Computed values

r2SCAN meta-GGA gives Ba4Mg4Bi2SbAsH4 (No. 6) a directionally averaged hole effective mass (harmonic mean) of 0.438 m_0, an arithmetic mean of the Voigt and Reuss shear moduli of 22.97 GPa, a Young's modulus E in the Hill approximation of 56.00 GPa, a mixing energy relative to Ba2Mg2BiSbH2 and Ba2Mg2BiAsH2 in the P21/m structure of 2.439 meV atom⁻¹, a Poisson's ratio νH in the Hill approximation of 0.219 and a polycrystalline longitudinal elastic wave velocity vl of 3.528 km s⁻¹.
r2SCAN+rVV10 predicts that a 2D form of alpha-zirconium nitride chloride (No. 59) (number of layers: 3) has a directionally averaged hole effective mass (harmonic mean) of 0.483 m_0.
DFT-LDA predicts that Sr3PbO4 (No. 221) has a directionally averaged hole effective mass (harmonic mean) of 0.173 m_0.
r2SCAN meta-GGA gives HfSi2C3 (Imm2) a directionally averaged hole effective mass (harmonic mean) of 0.904 m_0.
r2SCAN meta-GGA predicts that ordered Mg0.2Zn0.8Se0.2Te0.8 (No. 8) has a directionally averaged hole effective mass (harmonic mean) of 0.284 m_0.
HSE06 hybrid DFT gives CdInGaSe2Te2 (No. 5) a directionally averaged hole effective mass (harmonic mean) of 0.304 m_0.
r2SCAN+D4 predicts that a 2D form of LiCN4H2O (No. 2) (1-layer-thick film) (remark: doubtful) has a directionally averaged hole effective mass (harmonic mean) of 7.136 m_0.
r2SCAN meta-GGA gives Cu2ZrSTe2 (C2/m) a directionally averaged hole effective mass (harmonic mean) of 0.334 m_0.